DFT results

## Pca2₁ ZrO<sub>2</sub> with 12.5% Yb on cation sites, compensated by vacancies on 3.12% of O sites, stress-free, one quasi-random Zr28Yb4O62 cell, single domain, axis 1 the long one and 3 along the polarization as counted from fluorite
r2SCAN results
remark: not checked against measurements
piezoelectric constant e31: -0.06 C/m²
piezoelectric constant e32: -1.31 C/m²
piezoelectric constant e15: -0.04 C/m²
piezoelectric constant e24: 1.00 C/m²

## B-doped wurtzite AlN with B on 16.7% of cation sites, (0001) film at -2% biaxial strain, one quasi-random Al40B8N48 cell, single domain
PBEsol results
remark: not checked against measurements; linear only in small strains
piezoelectric constant e31: -0.67 C/m²
piezoelectric constant e15: -0.42 C/m²
piezoelectric constant e31,f of a clamped film: -0.85 C/m²

## polar orthorhombic (Pca21) Hf0.5Zr0.5O2 with La on 12.5% of the cation sites and compensating vacancies on 3.12% of the O sites, stress-free, one quasi-random Hf14Zr14La4O62 cell, single domain, axis 1 the long one and 3 along the polarization as counted from fluorite
r2SCAN results
remark: not checked against measurements
piezoelectric constant e31: -1.66 C/m²
piezoelectric constant e32: -1.69 C/m²
piezoelectric constant e15: 0.01 C/m²
piezoelectric constant e24: 0.50 C/m²

## wurtzite Al0.67Sc0.33N with Be on 8.33% of the cation sites and O on 8.33% of the anion sites, stress-free, one quasi-random Al28Sc16Be4N44O4 cell, single domain
PBEsol results
remark: not checked against measurements
piezoelectric constant e31: -0.59 C/m²
piezoelectric constant e15: -0.16 C/m²
piezoelectric constant e31,f of a clamped film: -2.39 C/m²

## La- and Ta-codoped o-ZrO<sub>2</sub> (Pca2₁), La at 12.5% and Ta at 12.5% of the cation sublattice, stress-free, one quasi-random Zr24La4Ta4O64 cell, single domain, axis 1 the long one and 3 along the polarization as counted from fluorite
PBEsol results
remark: not checked against measurements; the polar phase is strongly distorted
piezoelectric constant e31: -2.28 C/m²
piezoelectric constant e32: -2.01 C/m²
piezoelectric constant e15: -0.44 C/m²
piezoelectric constant e24: 0.76 C/m²

## polar orthorhombic (Pca21) ZrO2 with Ca on 3.12% of the cation sites and compensating vacancies on 1.56% of the O sites, (001) film at -2% biaxial strain, one quasi-random Zr31CaO63 cell, single domain, axis 1 the long one and 3 along the polarization as counted from fluorite
PBEsol results
remark: not checked against measurements
piezoelectric constant e31: -0.43 C/m²
piezoelectric constant e32: -1.88 C/m²
piezoelectric constant e15: 0.00 C/m²
piezoelectric constant e24: 0.85 C/m²

## o-ZrO<sub>2</sub> (Pca2₁, polar), (101) film at +3% biaxial strain, single domain, axis 1 the long one and 3 along the polarization as counted from fluorite
r2SCAN+rVV10 results
remark: not checked against measurements
piezoelectric constant e31: -4.16 C/m²
piezoelectric constant e32: -2.83 C/m²
piezoelectric constant e15: -0.36 C/m²
piezoelectric constant e24: 0.82 C/m²

## Pca2₁ ZrO<sub>2</sub> with 12.5% Tm on cation sites, compensated by vacancies on 3.12% of O sites, stress-free, one quasi-random Zr28Tm4O62 cell, single domain, axis 1 the long one and 3 along the polarization as counted from fluorite
PBEsol results
remark: not checked against measurements
piezoelectric constant e31: 0.36 C/m²
piezoelectric constant e32: -1.13 C/m²
piezoelectric constant e15: -0.01 C/m²
piezoelectric constant e24: 1.05 C/m²

## Pca2₁ ZrO<sub>2</sub> with 12.5% Gd on cation sites, compensated by vacancies on 3.12% of O sites, (111) film at 0% biaxial strain, one quasi-random Zr28Gd4O62 cell, single domain, axis 1 the long one and 3 along the polarization as counted from fluorite
LDA results
remark: not checked against measurements; a more distorted form of the stress-free polar phase is lower
piezoelectric constant e31: 2.85 C/m²
piezoelectric constant e32: -0.73 C/m²
piezoelectric constant e15: 0.21 C/m²
piezoelectric constant e24: 1.04 C/m²

## Pca2₁ ZrO<sub>2</sub> with 6.25% Ba on cation sites, compensated by vacancies on 3.12% of O sites, (001) film at -2% biaxial strain, one quasi-random Zr30Ba2O62 cell, single domain, axis 1 the long one and 3 along the polarization as counted from fluorite
r2SCAN results
remark: not checked against measurements
piezoelectric constant e31: -1.00 C/m²
piezoelectric constant e32: -2.24 C/m²
piezoelectric constant e15: -0.15 C/m²
piezoelectric constant e24: 0.62 C/m²

## Pca2₁ HfO<sub>2</sub> with 6.25% Gd on cation sites, compensated by vacancies on 1.56% of O sites, (111) film at +3% biaxial strain, one quasi-random Hf30Gd2O63 cell, single domain, axis 1 the long one and 3 along the polarization as counted from fluorite
PBEsol results
remark: not checked against measurements
piezoelectric constant e31: -3.94 C/m²
piezoelectric constant e32: -2.60 C/m²
piezoelectric constant e15: -0.61 C/m²
piezoelectric constant e24: 0.69 C/m²

## Pca2₁ Hf<sub>0.5</sub>Zr<sub>0.5</sub>O<sub>2</sub> with 3.12% Ba on cation sites, compensated by vacancies on 1.56% of O sites, (111) film at +3% biaxial strain, one quasi-random Zr16Hf15BaO63 cell, single domain, axis 1 the long one and 3 along the polarization as counted from fluorite
LDA results
remark: not checked against measurements
piezoelectric constant e31: -2.15 C/m²
piezoelectric constant e32: -1.94 C/m²
piezoelectric constant e15: -0.41 C/m²
piezoelectric constant e24: 0.70 C/m²

## Pca2₁ HfO<sub>2</sub> with 3.12% Ba on cation sites, compensated by vacancies on 1.56% of O sites, (111) film at +3% biaxial strain, one quasi-random Hf31BaO63 cell, single domain, axis 1 the long one and 3 along the polarization as counted from fluorite
LDA results
remark: not checked against measurements
piezoelectric constant e31: -2.51 C/m²
piezoelectric constant e32: -1.84 C/m²
piezoelectric constant e15: -0.51 C/m²
piezoelectric constant e24: 0.58 C/m²

## polar orthorhombic (Pca21) Hf0.5Zr0.5O2 with Ca on 3.12% of the cation sites and compensating vacancies on 1.56% of the O sites, (001) film at -3% biaxial strain, one quasi-random Zr16Hf15CaO63 cell, single domain, axis 1 the long one and 3 along the polarization as counted from fluorite
LDA results
remark: not checked against measurements
piezoelectric constant e31: 0.25 C/m²
piezoelectric constant e32: -2.03 C/m²
piezoelectric constant e15: 0.19 C/m²
piezoelectric constant e24: 0.96 C/m²

## Be-doped wurtzite ZnO with Be on 50% of cation sites, stress-free, one quasi-random Zn24Be24O48 cell, single domain
LDA results
remark: not checked against measurements
piezoelectric constant e31: -0.52 C/m²
piezoelectric constant e15: -0.35 C/m²
piezoelectric constant e31,f of a clamped film: -0.86 C/m²

## Ca-doped wurtzite ZnS with Ca on 16.7% of cation sites, stress-free, one quasi-random Zn40Ca8S48 cell, single domain
r2SCAN+rVV10 results
remark: not checked against measurements
piezoelectric constant e31: -0.29 C/m²
piezoelectric constant e15: -0.17 C/m²
piezoelectric constant e31,f of a clamped film: -0.79 C/m²

## polar orthorhombic (Pca21) HfO2 with Ca on 3.12% of the cation sites and compensating vacancies on 1.56% of the O sites, (001) film at -3% biaxial strain, one quasi-random Hf31CaO63 cell, single domain, axis 1 the long one and 3 along the polarization as counted from fluorite
PBEsol results
remark: not checked against measurements
piezoelectric constant e31: -0.44 C/m²
piezoelectric constant e32: -1.57 C/m²
piezoelectric constant e15: 0.08 C/m²
piezoelectric constant e24: 0.82 C/m²

## Pca2₁ ZrO<sub>2</sub> with 18.8% Tm on cation sites, compensated by vacancies on 4.69% of O sites, stress-free, one quasi-random Zr26Tm6O61 cell, single domain, axis 1 the long one and 3 along the polarization as counted from fluorite
r2SCAN results
remark: not checked against measurements; the polar phase is strongly distorted
piezoelectric constant e31: 0.35 C/m²
piezoelectric constant e32: -0.74 C/m²
piezoelectric constant e15: 0.17 C/m²
piezoelectric constant e24: 0.54 C/m²

## Sc- and V-codoped o-ZrO<sub>2</sub> (Pca2₁), Sc at 9.38% and V at 9.38% of the cation sublattice, stress-free, one quasi-random Zr26Sc3V3O64 cell, single domain, axis 1 the long one and 3 along the polarization as counted from fluorite
PBEsol results
remark: not checked against measurements
piezoelectric constant e31: -1.00 C/m²
piezoelectric constant e32: -1.13 C/m²
piezoelectric constant e15: -0.41 C/m²
piezoelectric constant e24: 0.55 C/m²

## Pca2₁ Hf<sub>0.5</sub>Zr<sub>0.5</sub>O<sub>2</sub> with 6.25% Ba on cation sites, compensated by vacancies on 3.12% of O sites, (111) film at +2% biaxial strain, one quasi-random Hf15Zr15Ba2O62 cell, single domain, axis 1 the long one and 3 along the polarization as counted from fluorite
LDA results
remark: not checked against measurements; the polar phase is strongly distorted
piezoelectric constant e31: -0.93 C/m²
piezoelectric constant e32: -1.48 C/m²
piezoelectric constant e15: 0.00 C/m²
piezoelectric constant e24: 0.45 C/m²

## polar orthorhombic (Pca21) ZrO2 with Lu on 18.8% of the cation sites and compensating vacancies on 4.69% of the O sites, stress-free, one quasi-random Zr26Lu6O61 cell, single domain, axis 1 the long one and 3 along the polarization as counted from fluorite
PBEsol results
remark: not checked against measurements; the polar phase is strongly distorted
piezoelectric constant e31: 0.83 C/m²
piezoelectric constant e32: -0.67 C/m²
piezoelectric constant e15: 0.22 C/m²
piezoelectric constant e24: 0.63 C/m²

## Pca2₁ ZrO<sub>2</sub> with 3.12% Ba on cation sites, compensated by vacancies on 1.56% of O sites, (001) film at -3% biaxial strain, one quasi-random Zr31BaO63 cell, single domain, axis 1 the long one and 3 along the polarization as counted from fluorite
r2SCAN results
remark: not checked against measurements
piezoelectric constant e31: -0.70 C/m²
piezoelectric constant e32: -2.20 C/m²
piezoelectric constant e15: -0.03 C/m²
piezoelectric constant e24: 0.80 C/m²

## Pca2₁ Hf<sub>0.5</sub>Zr<sub>0.5</sub>O<sub>2</sub> with 6.25% Y on cation sites, compensated by vacancies on 1.56% of O sites, (001) film at -3% biaxial strain, one quasi-random Hf15Zr15Y2O63 cell, single domain, axis 1 the long one and 3 along the polarization as counted from fluorite
PBEsol results
remark: not checked against measurements
piezoelectric constant e31: -0.25 C/m²
piezoelectric constant e32: -1.77 C/m²
piezoelectric constant e15: 0.10 C/m²
piezoelectric constant e24: 0.91 C/m²

## polar orthorhombic (Pca21) HfO2 with Sc on 9.38% of the cation sites and P on 9.38% of the cation sites, stress-free, one quasi-random Hf26Sc3P3O64 cell, single domain, axis 1 the long one and 3 along the polarization as counted from fluorite
r2SCAN+rVV10 results
remark: not checked against measurements
piezoelectric constant e31: -2.13 C/m²
piezoelectric constant e32: -1.89 C/m²
piezoelectric constant e15: -0.27 C/m²
piezoelectric constant e24: 0.64 C/m²